Relaxed structures from a DFT study of these cases:
- solid Pt(C9H12F6NO2)2 (C9H12F6NO2 has SMILES COCCN=C(C)CC([O-])(C(F)(F)F)C(F)(F)F); molecular crystal, hypothetical packing copied from the Pd analogue
- gaseous Pt(C9H12F6NO2)2 (C9H12F6NO2 has SMILES COCCN=C(C)CC([O-])(C(F)(F)F)C(F)(F)F); hypothetical packing copied from the Pd analogue

They can include metastable forms, forms that only their symmetry keeps from distorting, and reference structures, such as a clean host or a free molecule. Many lattices were held, and may come from another functional.

The crystal (Pt(C9H12F6NO2)2), relaxed in rev-vdW-DF2 with the lattice free:
{"group": "P-1", "cell": {"a": 5.645, "b": 10.197, "c": 10.734, "alpha": 77.53, "beta": 89.27, "gamma": 76.45}, "sites": [["C", "2i", 0.066, 0.6674, 0.2211], ["C", "2i", 0.1287, 0.868, 0.6671], ["C", "2i", 0.1572, 0.2539, 0.864], ["C", "2i", 0.1948, 0.8285, 0.813], ["C", "2i", 0.2115, 0.5869, 0.435], ["C", "2i", 0.2686, 0.6681, 0.859], ["C", "2i", 0.3649, 0.0391, 0.8094], ["C", "2i", 0.4186, 0.8836, 0.8386], ["C", "2i", 0.4969, 0.8927, 0.2941], ["F", "2i", 0.0575, 0.0081, 0.6279], ["F", "2i", 0.0587, 0.1847, 0.3627], ["F", "2i", 0.0774, 0.6092, 0.8516], ["F", "2i", 0.32, 0.8244, 0.5946], ["F", "2i", 0.3468, 0.6336, 0.9842], ["F", "2i", 0.4523, 0.6049, 0.7923], ["H", "2i", 0.1127, 0.5591, 0.2098], ["H", "2i", 0.1251, 0.2725, 0.9606], ["H", "2i", 0.1606, 0.5952, 0.5325], ["H", "2i", 0.2238, 0.7125, 0.191], ["H", "2i", 0.2435, 0.4775, 0.4274], ["H", "2i", 0.3117, 0.9001, 0.2566], ["H", "2i", 0.3177, 0.2921, 0.828], ["H", "2i", 0.382, 0.6218, 0.4139], ["H", "2i", 0.4108, 0.215, 0.6651], ["H", "2i", 0.4241, 0.1585, 0.2142], ["H", "2i", 0.4658, 0.8459, 0.9415], ["H", "2i", 0.4719, 0.9504, 0.3708], ["N", "2i", 0.2051, 0.1029, 0.8773], ["O", "2i", 0.0126, 0.1233, 0.1245], ["O", "2i", 0.0155, 0.6719, 0.3507], ["Pt", "1a", 0, 0, 0]]}

A free molecule (18 C, 12 F, 24 H, 2 N, 4 O and 1 Pt atoms), relaxed in rev-vdW-DF2:
61
pbc="F F F"
H -2.214 -4.163 3.677
H -2.509 -3.637 1.984
H -3.678 -3.197 3.282
H 2.214 4.163 -3.677
H 2.509 3.637 -1.984
H 3.678 3.197 -3.282
H 0.157 -1.205 4.551
H 1.856 -0.61 4.54
H 1.494 -2.282 4.094
H -0.157 1.205 -4.551
H -1.856 0.61 -4.54
H -1.494 2.282 -4.094
H -3.235 -0.691 2.914
H -2.343 -1.341 1.497
H 3.235 0.691 -2.914
H 2.343 1.341 -1.497
H 3.088 -1.496 2.395
H 2.589 -0.167 1.307
H -3.088 1.496 -2.395
H -2.589 0.167 -1.307
H -1.579 0.957 2.269
H -1.005 0.209 3.785
H 1.579 -0.957 -2.269
H 1.005 -0.209 -3.785
F 3.783 -0.939 -0.595
F 3.268 -2.927 -1.344
F 4.399 -2.723 0.527
F 2.506 -3.953 2.099
F 0.409 -3.452 1.699
F 1.604 -4.45 0.159
F -3.783 0.939 0.595
F -3.268 2.927 1.344
F -4.399 2.723 -0.527
F -2.506 3.953 -2.099
F -1.604 4.45 -0.159
F -0.409 3.452 -1.699
O -1.84 -2.19 3.337
O 1.84 2.19 -3.337
O 1.059 -1.702 -0.317
O -1.059 1.702 0.317
C 1.039 -0.866 2.584
C -1.039 0.866 -2.584
N 0.024 -0.319 1.996
N -0.024 0.319 -1.996
C -2.607 -3.354 3.049
C 2.607 3.354 -3.049
C 1.115 -1.249 4.028
C -1.115 1.249 -4.028
C 3.38 -2.192 -0.212
C 1.645 -3.504 1.127
C -3.38 2.192 0.212
C -1.645 3.504 -1.127
C -2.251 -1.066 2.567
C 2.251 1.066 -2.567
C 2.273 -1.121 1.759
C -2.273 1.121 -1.759
C -1.209 0.027 2.721
C 1.209 -0.027 -2.721
C 2.033 -2.095 0.575
C -2.033 2.095 -0.575
Pt 0 0 0

A free molecule (18 C, 12 F, 24 H, 2 N, 4 O and 1 Pt atoms), relaxed in rev-vdW-DF2:
61
pbc="F F F"
H -4.507 -0.218 -3.903
H -3.983 -1.166 -2.469
H -3.746 -1.832 -4.126
H 4.507 0.218 3.903
H 3.983 1.166 2.469
H 3.746 1.832 4.126
H -2.145 3.123 -3.135
H -1.256 1.934 -4.109
H -0.449 3.434 -3.527
H 1.256 -1.934 4.109
H 0.449 -3.434 3.527
H 2.145 -3.123 3.135
H -1.192 -1.859 -3.814
H -1.677 -1.469 -2.129
H 1.192 1.859 3.814
H 1.677 1.469 2.129
H -1.114 3.898 -1.035
H 0.156 2.887 -0.286
H 1.114 -3.898 1.035
H -0.156 -2.887 0.286
H 0.685 -0.758 -2.74
H -0.011 0.408 -3.9
H -0.685 0.758 2.74
H 0.011 -0.408 3.9
F -0.408 3.366 1.978
F -2.447 2.887 2.606
F -2.089 4.583 1.259
F -3.62 3.566 -0.78
F -3.404 1.429 -1.222
F -4.198 2.066 0.717
F 0.408 -3.366 -1.978
F 2.447 -2.887 -2.606
F 2.089 -4.583 -1.259
F 3.62 -3.566 0.78
F 4.198 -2.066 -0.717
F 3.404 -1.429 1.222
O -2.493 -0.236 -3.603
O 2.493 0.236 3.603
O -1.546 1.062 0.778
O 1.546 -1.062 -0.778
C -0.77 1.997 -1.982
C 0.77 -1.997 1.982
N -0.353 0.781 -1.831
N 0.353 -0.781 1.831
C -3.744 -0.907 -3.518
C 3.744 0.907 3.518
C -1.168 2.634 -3.275
C 1.168 -2.634 3.275
C -1.709 3.303 1.549
C -3.275 2.355 -0.231
C 1.709 -3.303 -1.549
C 3.275 -2.355 0.231
C -1.417 -1.029 -3.113
C 1.417 1.029 3.113
C -0.84 2.87 -0.757
C 0.84 -2.87 0.757
C -0.195 -0.142 -2.966
C 0.195 0.142 2.966
C -1.815 2.335 0.326
C 1.815 -2.335 -0.326
Pt 0 0 0
